Relaxed structures from a DFT study of N on C's site at the C core of the basal 90° Shockley partial in SiC (P63mc)

They can include metastable forms and reference structures, such as a clean host or a free molecule. Learned potentials proposed many of the starting structures, and made any amorphous part.

The defect in the dipole's cell (C447NSi448, charge -1), relaxed in r2SCAN:
896
Lattice="19.5304 -20.1947 -1.4829 17.7455 20.1947 1.5496 0 0 12.3107" pbc="T T T"
C 7.04 -2.984 -0.09
Si 5.341 -2.255 -0.101
C 19.112 -17.969 -0.009
Si 20.903 -17.345 -0.018
C 20.989 -15.45 0.001
C 15.695 -15.423 0.011
Si 17.464 -14.803 0.009
Si 22.778 -14.824 0.003
C 17.502 -12.907 0.023
C 22.818 -12.92 0.024
Si 15.737 -12.28 0.026
Si 21.043 -12.284 0.024
Si 26.39 -12.308 0.044
C 10.428 -10.416 0.028
C 15.737 -10.396 0.038
C 21.053 -10.39 0.038
C 26.4 -10.393 0.048
Si 13.963 -9.784 0.038
Si 19.273 -9.759 0.041
Si 24.62 -9.74 0.044
C 8.647 -7.95 0.005
Si 10.416 -7.359 0.033
C 10.403 -5.484 0.049
C 31.817 -5.315 0.041
Si 6.932 -4.861 -0.025
Si 28.182 -4.551 0.045
C 33.748 -2.811 0.02
C 28.173 -2.585 0.033
Si 31.973 -2.141 0.02
C 13.94 -7.901 0.051
C 19.249 -7.863 0.054
C 24.616 -7.827 0.052
C 29.974 -7.82 0.053
Si 15.698 -7.262 0.057
Si 21.023 -7.227 0.055
Si 26.401 -7.164 0.054
C 15.641 -5.376 0.076
C 20.964 -5.338 0.067
C 26.384 -5.249 0.059
Si 12.144 -4.825 0.076
Si 17.392 -4.727 0.075
Si 22.737 -4.685 0.066
C 12.063 -2.936 0.105
C 17.269 -2.835 0.091
C 22.61 -2.797 0.076
Si 15.481 -2.217 0.108
Si 20.789 -2.183 0.081
Si 26.208 -2.05 0.074
C 15.245 -0.334 0.134
C 20.55 -0.302 0.087
C 25.781 -0.222 0.123
Si 18.759 0.322 0.095
Si 24.022 0.36 0.094
Si 10.326 -2.4 0.177
Si 13.428 0.282 0.187
C 9.885 -0.588 0.436
C 8.305 -0.56 1.106
C 4.452 -2.878 1.45
C 2.942 -0.319 1.427
Si 4.76 0.294 1.377
C 4.943 2.183 1.437
Si 6.777 2.771 1.443
Si 18.247 -17.334 1.533
C 23.661 -15.471 1.537
C 18.334 -15.44 1.545
Si 20.112 -14.811 1.544
Si 7.764 -7.361 1.541
C 7.778 -5.499 1.523
Si 7.885 -2.387 1.452
Si 2.72 -2.214 1.46
C 34.899 -0.29 1.54
C 29.664 -0.183 1.499
Si 36.691 0.333 1.532
Si 31.424 0.382 1.531
C 31.596 2.277 1.55
Si 33.361 2.879 1.55
C 6.823 4.676 1.495
Si 10.429 10.447 1.543
C 15.802 12.31 1.536
C 21.101 12.282 1.535
Si 17.584 12.932 1.532
Si 22.871 12.881 1.537
Si 12.242 12.982 1.534
C 17.649 14.824 1.515
C 22.912 14.763 1.514
Si 14.101 15.49 1.518
Si 19.436 15.451 1.508
C 19.565 17.348 1.48
Si 17.817 17.996 1.489
Si 14.832 -14.781 1.552
C 14.859 -12.893 1.563
C 20.154 -12.912 1.56
C 25.491 -12.943 1.576
Si 13.09 -12.279 1.564
Si 18.384 -12.283 1.564
Si 23.714 -12.29 1.568
C 13.086 -10.405 1.573
C 18.389 -10.393 1.577
C 23.727 -10.387 1.579
Si 11.311 -9.811 1.568
Si 16.614 -9.767 1.579
Si 21.943 -9.751 1.58
Si 27.292 -9.737 1.59
C 11.298 -7.938 1.573
C 16.586 -7.875 1.593
C 21.927 -7.849 1.591
C 27.297 -7.813 1.592
Si 13.054 -7.303 1.59
Si 18.352 -7.242 1.595
Si 23.708 -7.201 1.593
Si 29.08 -7.155 1.59
C 13.013 -5.424 1.612
C 18.29 -5.355 1.61
C 23.662 -5.308 1.602
C 29.095 -5.227 1.584
Si 9.536 -4.927 1.606
Si 14.751 -4.755 1.618
Si 20.053 -4.711 1.609
Si 25.446 -4.632 1.602
Si 30.927 -4.648 1.578
C 14.638 -2.861 1.641
C 19.924 -2.82 1.62
C 31.01 -2.756 1.565
C 25.341 -2.743 1.613
Si 18.122 -2.2 1.629
Si 34.676 -2.183 1.554
Si 23.482 -2.146 1.616
Si 29.212 -2.021 1.558
C 17.903 -0.316 1.639
C 23.178 -0.277 1.63
Si 21.401 0.336 1.625
C 10.505 2.076 1.64
C 15.931 2.202 1.633
C 21.238 2.231 1.61
C 26.427 2.383 1.599
Si 12.302 2.77 1.638
Si 17.698 2.837 1.618
Si 22.987 2.869 1.604
Si 28.165 3.003 1.56
C 12.234 4.671 1.597
C 17.61 4.727 1.595
C 22.917 4.76 1.588
C 28.179 4.866 1.566
Si 8.627 5.291 1.559
Si 14.02 5.333 1.594
Si 19.379 5.363 1.589
Si 24.668 5.418 1.583
Si 29.947 5.441 1.565
C 8.638 7.221 1.553
C 13.99 7.24 1.573
C 19.337 7.258 1.573
C 24.642 7.297 1.574
C 29.955 7.319 1.574
Si 12.204 7.869 1.566
Si 17.558 7.879 1.571
Si 22.87 7.887 1.571
Si 28.179 7.911 1.573
C 12.206 9.78 1.55
C 17.55 9.771 1.555
C 22.856 9.765 1.558
Si 15.776 10.409 1.551
Si 21.089 10.392 1.553
Si 26.397 10.372 1.566
C 9.551 -3.094 1.652
Si 12.862 -2.259 1.672
Si 16.101 0.31 1.662
Si 26.642 0.512 1.679
C 12.567 -0.38 1.75
Si 10.701 0.18 1.885
Si 7.488 0.212 2.759
C 5.625 -0.361 2.884
Si 6.931 -4.859 3.049
C 7.014 -2.983 2.996
Si 5.334 -2.254 2.982
Si 2.078 0.321 2.977
Si 28.8 0.531 3.024
C 7.685 2.105 2.971
C 2.248 2.213 2.997
Si 4.057 2.828 2.986
Si 5.931 5.337 3.036
Si 22.07 15.418 3.046
C 16.907 17.363 3.033
C 19.113 -17.969 3.068
Si 20.904 -17.345 3.059
C 20.989 -15.451 3.079
C 15.695 -15.423 3.088
Si 17.463 -14.803 3.087
Si 22.778 -14.824 3.08
C 17.502 -12.907 3.1
C 22.818 -12.92 3.102
Si 15.736 -12.279 3.103
Si 21.043 -12.284 3.102
Si 26.39 -12.308 3.122
C 10.429 -10.416 3.105
C 15.736 -10.396 3.115
C 21.053 -10.39 3.116
C 26.4 -10.393 3.125
Si 13.962 -9.784 3.115
Si 19.273 -9.759 3.118
Si 24.621 -9.74 3.121
C 8.647 -7.955 3.083
C 13.938 -7.9 3.128
C 19.249 -7.863 3.132
C 24.616 -7.827 3.13
C 29.974 -7.82 3.13
Si 10.418 -7.364 3.116
Si 15.696 -7.261 3.134
Si 21.023 -7.227 3.132
Si 26.401 -7.164 3.132
C 10.41 -5.51 3.136
C 20.964 -5.338 3.144
C 31.818 -5.315 3.119
C 26.384 -5.249 3.137
Si 22.737 -4.685 3.144
Si 28.182 -4.551 3.122
C 33.749 -2.811 3.098
C 28.173 -2.585 3.111
Si 31.974 -2.141 3.098
C 32.266 -0.26 3.073
Si 34.046 0.348 3.079
C 34.216 2.241 3.087
C 23.856 2.258 3.144
C 29.011 2.399 3.091
Si 9.543 2.693 3.135
Si 20.354 2.849 3.148
Si 25.573 2.948 3.137
Si 30.763 2.933 3.091
C 9.529 4.624 3.115
C 14.932 4.71 3.137
C 20.271 4.738 3.13
C 25.544 4.825 3.123
C 30.816 4.817 3.102
Si 11.32 5.3 3.127
Si 16.709 5.353 3.13
Si 22.032 5.376 3.125
Si 27.302 5.453 3.108
C 11.31 7.221 3.107
C 16.669 7.252 3.112
C 21.994 7.266 3.111
C 27.294 7.324 3.111
Si 9.531 7.872 3.092
Si 14.884 7.875 3.109
Si 20.22 7.879 3.109
Si 25.52 7.902 3.111
C 9.537 9.792 3.082
C 14.882 9.773 3.092
C 20.207 9.766 3.094
C 25.511 9.771 3.104
Si 13.104 10.421 3.087
Si 18.438 10.402 3.09
Si 23.737 10.378 3.096
C 13.128 12.33 3.075
C 18.459 12.299 3.073
C 23.739 12.256 3.08
Si 14.92 12.948 3.072
Si 20.234 12.915 3.071
C 14.981 14.841 3.058
C 20.294 14.806 3.05
Si 16.78 15.467 3.052
C 15.639 -5.375 3.153
Si 12.138 -4.823 3.158
Si 17.39 -4.727 3.152
C 12.078 -2.937 3.199
C 17.266 -2.835 3.167
C 22.61 -2.797 3.154
Si 10.321 -2.408 3.235
Si 15.475 -2.219 3.185
Si 20.788 -2.183 3.158
Si 26.208 -2.05 3.152
C 15.242 -0.335 3.21
C 20.55 -0.302 3.165
C 25.781 -0.222 3.201
Si 18.759 0.322 3.173
Si 24.022 0.36 3.171
C 13.239 2.169 3.188
C 18.595 2.215 3.158
Si 15.017 2.819 3.169
Si 13.423 0.278 3.263
C 9.894 -0.579 3.525
C 8.31 -0.561 4.182
C 4.443 -2.878 4.531
Si 7.889 -2.392 4.521
Si 2.717 -2.214 4.54
C 2.94 -0.319 4.506
Si 4.76 0.295 4.454
C 4.942 2.183 4.516
Si 6.777 2.771 4.521
C 18.021 19.891 4.55
Si 18.247 -17.334 4.61
C 23.661 -15.471 4.615
C 18.334 -15.44 4.623
Si 14.832 -14.781 4.63
Si 20.112 -14.811 4.621
C 14.859 -12.893 4.64
C 20.154 -12.912 4.638
Si 13.091 -12.28 4.642
Si 18.384 -12.283 4.641
Si 23.714 -12.29 4.645
Si 11.313 -9.814 4.647
Si 7.764 -7.359 4.616
C 7.779 -5.499 4.599
C 31.01 -2.756 4.642
Si 34.676 -2.183 4.632
Si 29.212 -2.021 4.636
C 34.9 -0.291 4.617
C 29.664 -0.183 4.577
Si 36.692 0.333 4.61
Si 31.424 0.382 4.608
C 31.596 2.277 4.627
Si 33.361 2.879 4.628
Si 28.165 3.003 4.637
C 6.823 4.677 4.574
C 28.179 4.865 4.643
Si 8.628 5.29 4.637
Si 29.947 5.441 4.643
C 8.638 7.22 4.63
Si 12.204 7.869 4.644
Si 17.558 7.879 4.648
Si 22.87 7.886 4.649
C 12.206 9.78 4.628
C 17.55 9.77 4.632
C 22.856 9.763 4.636
Si 10.429 10.447 4.62
Si 15.776 10.409 4.628
Si 21.089 10.392 4.631
Si 26.397 10.371 4.644
C 15.802 12.309 4.613
C 21.1 12.281 4.613
Si 17.584 12.931 4.61
Si 22.869 12.88 4.614
Si 12.242 12.982 4.612
C 17.649 14.824 4.593
C 22.909 14.76 4.592
Si 14.101 15.49 4.596
Si 19.436 15.451 4.585
C 19.567 17.348 4.557
Si 17.818 17.996 4.566
C 25.491 -12.944 4.654
C 13.088 -10.407 4.651
C 18.389 -10.393 4.654
C 23.727 -10.387 4.657
Si 16.613 -9.767 4.657
Si 21.943 -9.751 4.657
Si 27.292 -9.737 4.667
C 11.3 -7.947 4.655
C 16.585 -7.875 4.671
C 21.927 -7.849 4.669
C 27.297 -7.813 4.669
Si 13.053 -7.303 4.669
Si 18.352 -7.242 4.673
Si 23.708 -7.201 4.67
Si 29.08 -7.155 4.668
C 13.015 -5.426 4.692
C 18.289 -5.355 4.688
C 23.662 -5.308 4.68
C 29.095 -5.227 4.662
Si 9.539 -4.924 4.678
Si 14.751 -4.754 4.697
Si 20.052 -4.711 4.686
Si 25.446 -4.632 4.679
Si 30.927 -4.648 4.656
C 9.555 -3.092 4.742
C 14.643 -2.861 4.724
C 19.922 -2.82 4.697
C 25.341 -2.743 4.69
Si 18.119 -2.2 4.707
Si 23.481 -2.146 4.693
C 17.902 -0.316 4.716
C 23.178 -0.277 4.708
Si 16.099 0.308 4.739
Si 21.401 0.336 4.702
C 10.507 2.082 4.722
C 15.93 2.201 4.711
C 21.238 2.231 4.688
C 26.427 2.383 4.676
Si 12.302 2.771 4.717
Si 17.698 2.837 4.695
Si 22.987 2.869 4.681
C 12.235 4.672 4.675
C 17.61 4.726 4.672
C 22.917 4.76 4.666
Si 14.02 5.333 4.671
Si 19.379 5.363 4.666
Si 24.668 5.418 4.661
C 13.99 7.24 4.65
C 19.337 7.257 4.65
C 24.642 7.297 4.651
C 29.955 7.319 4.651
Si 28.179 7.911 4.651
Si 12.866 -2.261 4.75
C 12.57 -0.381 4.831
Si 26.642 0.512 4.757
Si 10.705 0.185 4.962
Si 7.491 0.209 5.831
C 5.626 -0.361 5.962
C 7.686 2.103 6.049
C 19.112 -17.969 6.146
Si 20.903 -17.345 6.137
Si 6.931 -4.859 6.121
C 7.014 -2.983 6.073
Si 5.334 -2.254 6.057
Si 2.078 0.321 6.055
Si 28.8 0.531 6.102
C 2.248 2.213 6.076
Si 4.057 2.828 6.064
Si 5.932 5.335 6.115
Si 14.92 12.948 6.15
Si 20.233 12.915 6.149
C 14.981 14.841 6.136
C 20.292 14.805 6.128
Si 22.069 15.418 6.123
Si 16.78 15.466 6.13
C 16.908 17.363 6.111
C 20.989 -15.45 6.156
C 15.695 -15.423 6.166
Si 17.463 -14.803 6.165
Si 22.778 -14.824 6.158
C 17.502 -12.907 6.178
C 22.818 -12.92 6.18
Si 15.736 -12.28 6.181
Si 21.043 -12.284 6.18
Si 26.39 -12.308 6.2
C 10.429 -10.417 6.184
C 15.736 -10.396 6.193
C 21.053 -10.39 6.193
C 26.4 -10.393 6.203
Si 13.963 -9.784 6.193
Si 19.273 -9.759 6.196
Si 24.621 -9.74 6.199
C 8.647 -7.955 6.16
C 13.939 -7.901 6.206
C 19.249 -7.863 6.209
C 24.616 -7.827 6.208
C 29.974 -7.82 6.208
Si 10.418 -7.365 6.192
Si 15.696 -7.262 6.212
Si 21.023 -7.227 6.21
Si 26.401 -7.164 6.209
C 10.41 -5.51 6.216
C 15.639 -5.376 6.232
C 20.964 -5.338 6.222
C 31.818 -5.315 6.196
C 26.384 -5.249 6.214
Si 12.138 -4.824 6.234
Si 17.391 -4.727 6.231
Si 22.737 -4.685 6.221
Si 28.182 -4.551 6.2
C 17.266 -2.835 6.248
C 22.61 -2.797 6.232
C 33.749 -2.811 6.175
C 28.173 -2.585 6.188
Si 20.788 -2.183 6.236
Si 26.208 -2.05 6.229
Si 31.974 -2.141 6.175
C 20.55 -0.302 6.242
C 32.266 -0.26 6.15
Si 34.046 0.348 6.157
Si 24.022 0.36 6.249
C 18.595 2.215 6.235
C 34.216 2.241 6.164
C 23.856 2.258 6.222
C 29.011 2.399 6.169
Si 9.542 2.693 6.214
Si 15.017 2.819 6.247
Si 20.354 2.849 6.225
Si 25.573 2.948 6.214
Si 30.763 2.933 6.169
C 9.529 4.625 6.194
C 14.932 4.71 6.215
C 20.271 4.738 6.208
C 25.545 4.825 6.2
C 30.816 4.816 6.18
Si 11.32 5.3 6.205
Si 16.709 5.353 6.208
Si 22.032 5.375 6.203
Si 27.302 5.453 6.186
C 11.31 7.221 6.184
C 16.669 7.252 6.19
C 21.994 7.266 6.189
C 27.295 7.324 6.189
Si 9.531 7.872 6.17
Si 14.884 7.875 6.186
Si 20.22 7.879 6.187
Si 25.52 7.901 6.189
C 9.537 9.792 6.159
C 14.882 9.773 6.17
C 20.207 9.766 6.172
C 25.51 9.769 6.182
Si 13.105 10.421 6.165
Si 18.438 10.402 6.168
Si 23.737 10.378 6.174
C 13.128 12.33 6.153
C 18.458 12.298 6.151
C 23.739 12.255 6.157
C 12.078 -2.937 6.282
Si 10.321 -2.41 6.309
Si 15.476 -2.219 6.265
C 15.243 -0.335 6.29
C 25.781 -0.222 6.279
Si 13.425 0.278 6.34
Si 18.759 0.322 6.25
C 13.239 2.168 6.268
C 9.895 -0.581 6.607
C 8.312 -0.56 7.26
Si 4.762 0.293 7.53
C 4.449 -2.879 7.612
Si 7.886 -2.389 7.591
Si 2.719 -2.214 7.619
C 2.942 -0.32 7.584
C 4.943 2.182 7.595
Si 6.778 2.767 7.599
C 19.565 17.348 7.637
Si 17.817 17.996 7.645
C 18.021 19.891 7.628
Si 18.247 -17.333 7.688
C 23.661 -15.471 7.693
C 18.334 -15.44 7.7
Si 14.832 -14.781 7.707
Si 20.112 -14.811 7.699
C 14.859 -12.893 7.718
C 20.154 -12.912 7.716
C 25.491 -12.944 7.732
Si 13.09 -12.279 7.72
Si 18.384 -12.283 7.719
Si 23.714 -12.29 7.723
C 13.087 -10.406 7.729
C 18.389 -10.393 7.732
C 23.727 -10.387 7.735
Si 11.312 -9.812 7.726
Si 16.614 -9.767 7.734
Si 21.943 -9.751 7.735
Si 27.292 -9.737 7.745
C 11.299 -7.941 7.735
C 16.586 -7.875 7.748
C 21.927 -7.849 7.747
C 27.297 -7.813 7.747
Si 7.764 -7.36 7.691
Si 13.055 -7.304 7.747
Si 23.708 -7.201 7.748
Si 29.08 -7.155 7.746
C 7.779 -5.498 7.676
C 29.095 -5.227 7.74
Si 9.537 -4.925 7.749
Si 30.927 -4.648 7.734
C 31.01 -2.756 7.72
Si 34.676 -2.183 7.71
Si 29.212 -2.021 7.713
C 34.899 -0.291 7.695
C 29.664 -0.183 7.654
Si 36.691 0.333 7.688
Si 31.424 0.382 7.686
C 31.596 2.277 7.705
Si 33.361 2.879 7.705
Si 28.165 3.003 7.715
C 6.823 4.674 7.652
C 22.917 4.76 7.744
C 28.179 4.865 7.721
Si 8.627 5.291 7.714
Si 14.02 5.333 7.749
Si 19.379 5.363 7.744
Si 24.668 5.418 7.738
Si 29.947 5.441 7.721
C 8.637 7.22 7.708
C 13.99 7.24 7.728
C 19.337 7.257 7.728
C 24.642 7.297 7.73
C 29.955 7.318 7.729
Si 12.204 7.869 7.721
Si 17.559 7.879 7.726
Si 22.87 7.886 7.727
Si 28.179 7.911 7.729
C 12.206 9.78 7.706
C 17.55 9.77 7.71
C 22.856 9.763 7.714
Si 10.429 10.447 7.698
Si 15.776 10.409 7.706
Si 21.089 10.392 7.708
Si 26.397 10.371 7.721
C 15.802 12.309 7.691
C 21.1 12.281 7.691
Si 17.584 12.931 7.688
Si 22.869 12.88 7.69
Si 12.242 12.982 7.689
C 17.649 14.824 7.671
C 22.909 14.76 7.669
Si 14.101 15.49 7.673
Si 19.436 15.451 7.663
Si 18.352 -7.242 7.75
C 13.015 -5.426 7.771
C 18.29 -5.355 7.765
C 23.662 -5.308 7.757
Si 14.753 -4.755 7.776
Si 20.053 -4.711 7.764
Si 25.446 -4.632 7.757
C 9.552 -3.092 7.832
C 14.639 -2.861 7.807
C 19.924 -2.82 7.775
C 25.341 -2.743 7.768
Si 12.862 -2.263 7.829
Si 18.122 -2.2 7.784
Si 23.481 -2.146 7.771
C 17.904 -0.316 7.794
C 23.178 -0.277 7.785
Si 16.101 0.309 7.816
Si 21.401 0.336 7.78
Si 26.642 0.512 7.835
C 10.507 2.077 7.804
C 15.931 2.202 7.788
C 21.238 2.231 7.765
C 26.427 2.383 7.754
Si 12.304 2.771 7.795
Si 17.699 2.837 7.773
Si 22.987 2.869 7.759
C 12.234 4.671 7.753
C 17.61 4.727 7.75
C 12.572 -0.382 7.912
Si 10.713 0.182 8.037
Si 7.493 0.201 8.91
C 5.629 -0.364 9.041
Si 5.335 -2.255 9.138
Si 2.078 0.322 9.133
C 7.689 2.096 9.131
Si 4.056 2.828 9.141
C 19.112 -17.969 9.224
Si 20.903 -17.344 9.215
C 20.989 -15.45 9.234
C 15.695 -15.423 9.244
Si 17.463 -14.803 9.242
Si 22.778 -14.824 9.236
C 8.647 -7.95 9.239
Si 6.929 -4.862 9.194
C 7.028 -2.987 9.155
C 32.266 -0.26 9.228
Si 34.046 0.348 9.234
Si 28.8 0.531 9.179
C 2.248 2.213 9.153
C 34.215 2.241 9.242
C 29.011 2.399 9.246
Si 30.763 2.933 9.246
Si 5.931 5.336 9.192
Si 9.531 7.872 9.248
C 9.537 9.792 9.237
C 14.882 9.773 9.248
Si 13.104 10.421 9.243
Si 18.438 10.402 9.246
C 13.128 12.33 9.23
C 18.459 12.298 9.229
C 23.739 12.256 9.234
Si 14.92 12.948 9.227
Si 20.233 12.915 9.226
C 14.981 14.841 9.214
C 20.293 14.806 9.207
Si 22.069 15.418 9.199
Si 16.78 15.466 9.207
C 16.907 17.363 9.189
C 17.502 -12.907 9.256
C 22.818 -12.92 9.257
Si 15.737 -12.28 9.259
Si 21.043 -12.284 9.257
Si 26.39 -12.308 9.277
C 10.428 -10.416 9.262
C 15.737 -10.397 9.271
C 21.053 -10.39 9.271
C 26.4 -10.393 9.281
Si 13.963 -9.785 9.271
Si 19.273 -9.759 9.273
Si 24.62 -9.74 9.277
C 13.94 -7.901 9.284
C 19.249 -7.863 9.287
C 24.616 -7.827 9.285
C 29.974 -7.82 9.286
Si 10.418 -7.362 9.273
Si 15.698 -7.262 9.29
Si 21.023 -7.227 9.288
Si 26.401 -7.163 9.287
C 10.407 -5.491 9.299
C 15.641 -5.376 9.309
C 20.964 -5.338 9.3
C 31.817 -5.315 9.274
C 26.384 -5.249 9.292
Si 12.146 -4.828 9.313
Si 17.392 -4.728 9.308
Si 22.737 -4.685 9.299
Si 28.182 -4.551 9.278
C 17.269 -2.835 9.325
C 22.61 -2.797 9.309
C 33.748 -2.811 9.253
C 28.173 -2.585 9.266
Si 15.481 -2.218 9.341
Si 20.789 -2.183 9.313
Si 26.208 -2.05 9.307
Si 31.973 -2.141 9.253
C 20.55 -0.302 9.32
Si 18.759 0.322 9.328
Si 24.022 0.36 9.327
C 13.242 2.17 9.344
C 18.596 2.216 9.313
C 23.856 2.258 9.299
Si 9.543 2.695 9.292
Si 15.019 2.821 9.324
Si 20.354 2.849 9.303
Si 25.573 2.948 9.292
C 9.528 4.624 9.271
C 14.932 4.711 9.293
C 20.271 4.738 9.285
C 25.544 4.825 9.278
C 30.816 4.816 9.257
Si 11.32 5.3 9.283
Si 16.71 5.354 9.286
Si 22.032 5.376 9.281
Si 27.302 5.453 9.264
C 11.31 7.221 9.262
C 16.669 7.252 9.267
C 21.994 7.266 9.268
C 27.294 7.323 9.267
Si 14.884 7.875 9.264
Si 20.22 7.879 9.265
Si 25.52 7.902 9.267
C 20.207 9.766 9.25
C 25.511 9.771 9.261
Si 23.737 10.378 9.251
C 12.065 -2.941 9.373
Si 10.325 -2.408 9.369
C 15.246 -0.334 9.367
C 25.781 -0.222 9.356
Si 13.43 0.282 9.418
C 9.896 -0.609 9.705
C 8.319 -0.584 10.34
Si 4.76 0.294 10.608
C 4.448 -2.878 10.687
Si 7.873 -2.39 10.672
Si 2.718 -2.214 10.695
C 2.942 -0.319 10.661
C 29.664 -0.183 10.732
C 4.942 2.182 10.671
Si 6.776 2.77 10.675
C 6.823 4.676 10.728
C 17.649 14.824 10.749
C 22.91 14.761 10.747
Si 19.436 15.451 10.741
C 19.565 17.348 10.714
Si 17.817 17.996 10.722
C 18.021 19.891 10.706
Si 18.247 -17.333 10.766
C 23.661 -15.471 10.77
C 18.334 -15.44 10.778
Si 14.832 -14.781 10.785
Si 20.112 -14.811 10.777
C 14.859 -12.893 10.796
C 20.154 -12.912 10.793
C 25.491 -12.943 10.809
Si 13.09 -12.279 10.797
Si 18.384 -12.284 10.796
Si 23.714 -12.29 10.801
C 13.087 -10.406 10.807
C 18.389 -10.393 10.81
C 23.727 -10.387 10.812
Si 11.312 -9.813 10.803
Si 16.614 -9.767 10.812
Si 21.943 -9.751 10.813
Si 27.292 -9.737 10.822
C 11.3 -7.942 10.81
C 16.587 -7.875 10.826
C 21.927 -7.849 10.824
C 27.297 -7.813 10.825
Si 7.769 -7.357 10.771
Si 13.057 -7.306 10.824
Si 18.353 -7.242 10.828
Si 23.708 -7.201 10.826
Si 29.08 -7.155 10.823
C 7.786 -5.478 10.754
C 13.018 -5.427 10.847
C 18.291 -5.355 10.843
C 23.663 -5.308 10.835
C 29.095 -5.227 10.817
Si 9.538 -4.937 10.828
Si 20.053 -4.711 10.842
Si 25.446 -4.632 10.835
Si 30.927 -4.648 10.811
C 31.01 -2.756 10.798
C 25.341 -2.743 10.846
Si 34.676 -2.182 10.787
Si 23.482 -2.146 10.849
Si 29.212 -2.021 10.791
C 34.899 -0.29 10.773
Si 36.691 0.333 10.765
Si 31.424 0.382 10.764
C 21.238 2.231 10.843
C 31.596 2.277 10.783
C 26.427 2.383 10.832
Si 22.987 2.869 10.837
Si 33.361 2.879 10.783
Si 28.165 3.002 10.793
C 12.235 4.672 10.83
C 17.61 4.727 10.828
C 22.917 4.76 10.821
C 28.179 4.866 10.799
Si 8.627 5.291 10.792
Si 14.021 5.334 10.827
Si 19.38 5.363 10.822
Si 24.668 5.418 10.816
Si 29.947 5.441 10.798
C 8.637 7.221 10.786
C 13.99 7.24 10.806
C 19.337 7.258 10.806
C 24.642 7.297 10.807
C 29.955 7.319 10.807
Si 12.204 7.869 10.799
Si 17.559 7.879 10.804
Si 22.87 7.887 10.805
Si 28.179 7.911 10.807
C 12.206 9.78 10.783
C 17.55 9.771 10.788
C 22.856 9.765 10.793
Si 10.429 10.448 10.776
Si 15.776 10.409 10.784
Si 21.089 10.392 10.786
Si 26.397 10.372 10.799
C 15.802 12.309 10.769
C 21.101 12.282 10.769
Si 17.584 12.931 10.765
Si 22.87 12.88 10.768
Si 12.242 12.982 10.767
Si 14.101 15.49 10.751
Si 14.756 -4.755 10.852
N 9.544 -3.094 10.876
C 14.645 -2.86 10.879
C 19.925 -2.82 10.853
Si 12.875 -2.253 10.903
Si 18.123 -2.2 10.862
C 17.904 -0.316 10.872
C 23.178 -0.277 10.863
Si 16.102 0.31 10.895
Si 21.401 0.336 10.858
Si 26.642 0.512 10.912
C 10.508 2.079 10.876
C 15.931 2.202 10.866
Si 12.305 2.772 10.871
Si 17.699 2.838 10.851
C 12.575 -0.376 10.986
Si 10.715 0.19 11.119
Si 7.486 0.212 11.993
C 5.627 -0.363 12.116
Si 2.078 0.322 12.21
C 7.687 2.103 12.202
C 2.248 2.213 12.23
Si 4.056 2.829 12.219
C 32.266 -0.26 12.306
Si 34.046 0.348 12.312
Si 28.8 0.531 12.257
C 34.216 2.241 12.32
C 29.011 2.399 12.324
Si 30.763 2.933 12.324
C 9.528 4.625 12.348
C 30.816 4.817 12.335
Si 5.931 5.337 12.269
Si 27.302 5.453 12.341
C 11.31 7.221 12.34
C 16.669 7.252 12.345
C 21.994 7.266 12.345
C 27.294 7.324 12.344
Si 9.531 7.872 12.325
Si 14.884 7.875 12.342
Si 20.22 7.88 12.342
Si 25.52 7.902 12.344
C 9.537 9.792 12.315
C 14.882 9.773 12.325
C 20.207 9.766 12.328
C 25.511 9.772 12.338
Si 13.104 10.421 12.32
Si 18.438 10.402 12.324
Si 23.739 10.38 12.329
C 13.128 12.33 12.308
C 18.459 12.299 12.307
C 23.743 12.263 12.312
Si 14.92 12.948 12.305
Si 20.233 12.915 12.304
C 14.981 14.841 12.292
C 20.293 14.806 12.284
Si 22.069 15.418 12.278
Si 16.78 15.467 12.285
C 16.907 17.363 12.266
C 13.241 2.17 12.422
C 18.596 2.216 12.391
C 23.856 2.258 12.377
Si 9.543 2.695 12.368
Si 15.019 2.82 12.402
Si 20.354 2.849 12.381
Si 25.573 2.948 12.37
C 14.932 4.711 12.37
C 20.271 4.738 12.363
C 25.544 4.825 12.356
Si 11.32 5.3 12.361
Si 16.709 5.354 12.364
Si 22.032 5.376 12.358
C 18.021 19.891 13.783
